ordered Ga0.375Al0.625As (space group P3m1)
functional: r2SCAN meta-GGA
density: 4.286 g/cm3
mean nearest-neighbor separation: 2.454 angstrom
unit cell dimension a: 4.002 angstrom
lattice constant c: 26.36 angstrom
avg. NN distance at the As site (4 neighbors): 2.457 angstrom

SnPd4 (space group Cmmm)
functional: vdW-DF
lowest zone-center optical phonon frequency (negative if imaginary): 90.58 cm⁻¹

La2Sc3P4As (space group Imm2), +0.8% biaxial strain in the (010) plane
functional: SCAN
DOS within ~0.2 eV of EF: 0.079 states/eV per atom

LuCoIrGe2 (space group I-4m2), +1.5% biaxial strain in the (001) plane
functional: rev-vdW-DF2
V/N: 16.7 Å3/atom

ordered LiMg0.5Zn0.25Cd0.25As (space group I-42m)
functional: MACE-MPA-0 (machine-learned potential)
V/N: 19.8 Å3/atom

TaTi2Ge (space group Fm-3m)
functional: r2SCAN meta-GGA
DOS within ~0.2 eV of EF: 0.681 states/eV per atom
average band velocity magnitude at EF: 3.667 10⁵ m/s
directionally averaged bare plasma frequency: 4.050 eV
direction-averaged ρλ: 11.47 10⁻¹⁶ Ω m²

InScSe2 (space group P63/mmc)
functional: HSE06 hybrid DFT
remark: without LO-TO splitting
top zone-centre optical mode: 302 cm⁻¹

Pt3CaP (space group P4mm)
functional: PET-MAD-S 1.6 (machine-learned potential)
bulk modulus B0: 146 GPa

WAs2 (space group C2/m), +2% uniaxial strain along [010]
functional: DFT (PBEsol)
V/N: 16.9 Å3/atom

FeInF6 (space group P-1), -0.5% uniaxial deformation along [11-20]
functional: PBEsol0
calculated VBM–CBM gap: 5.84 eV

Mg4ZnS3Se2 (space group R3m), -1% biaxial strain in the (0001) plane
functional: r2SCAN meta-GGA
unit cell dimension a: 4.003 angstrom
lattice constant c: 49.94 angstrom
density: 2.995 g/cm3
mean nearest-neighbor separation: 2.434 angstrom
distance from sulfur to the closest atom in its first coordination shell: 2.331 angstrom
longest center-to-vertex distance in the S coordination polyhedron: 2.452 angstrom

Ca3SeSi3 (space group Cmmm)
functional: TPSS
remark: doubtful: it includes the strain energy of another functional's geometry
E_f: -0.49 eV per atom

ordered In0.5Al0.5BN2 (space group I-4)
functional: MACE-MPA-0+D3(BJ) (machine-learned potential)
GH: 115.1 GPa
E_Hill: 293.2 GPa
c11: 390.9 GPa
c12: 163.2 GPa
c13: 173.1 GPa
c33: 223.6 GPa

HgNa2SiS2Se2 (space group Fmm2)
functional: r2SCAN meta-GGA
conduction-band effective mass: 0.22 mₑ

ordered AlP0.8Sb0.2 (space group Imm2)
functional: PET-OMAD-S (machine-learned potential)
V/N: 21.9 Å3/atom

Sn2Ge2S3Se (space group Cm)
functional: PET-OMat-S (machine-learned potential)
lowest zone-center optical phonon frequency (negative if imaginary): 57.81 cm⁻¹

ordered Cs0.5Rb0.5SrP (space group P4mm)
functional: DFT (PBEsol)
c13: 14.89 GPa
c33: 36.50 GPa
c44: 2.36 GPa
Poisson's ratio (Hill): 0.345

ordered Mn3Al0.5Ga0.5N (space group Fm-3m)
functional: HSE06 hybrid DFT
remark: doubtful; without LO-TO splitting
top zone-centre optical mode: 542 cm⁻¹

Ti3Nb3W2Al4 (space group I4/mmm)
functional: MACE-MPA-0 (machine-learned potential)
bulk modulus B0: 169 GPa

η-AuSn4 (space group Ccce)
functional: AM05
DOS within ~0.2 eV of EF: 0.444 states/eV per atom

InPdPtZr (space group F-43m)
functional: HSE06 hybrid DFT
c44: 64.33 GPa
Poisson's ratio (Hill): 0.393

ordered Mg0.5Zn0.5SnAs2 (space group I-4)
functional: MS1
conduction-band effective mass: 0.04 mₑ

BaY (space group P63/mmc)
functional: HISS+SOC
remark: doubtful
average band velocity magnitude at EF: 2.244 10⁵ m/s

half-Heusler CuMgSb
functional: DFT (PBEsol)
unit cell dimension a: 6.165 angstrom
density: 5.942 g/cm3
mean nearest-neighbor separation: 2.669 angstrom
mean interatomic distance between antimony and its 4 nearest neighbouring atoms: 2.669 angstrom
experimental value: a = 6.152 Å (cubic fluorite-like)